First-principles data

## β-CSi, gadolinium at the silicon position, -1 charge state, 1 × 10²⁰ defects per cm³, excluding phonon scattering by free carriers
PBEsol (partly with r2SCAN force constants) + T-matrix and Boltzmann transport results
remark: the same calculation in r2SCAN missed its lab check on dopants that give free carriers; from a small supercell, whose images affect the defect strongly
phonon thermal conductivity at 300 K with the defect's mass mismatch but unchanged force constants: 174 W/m-K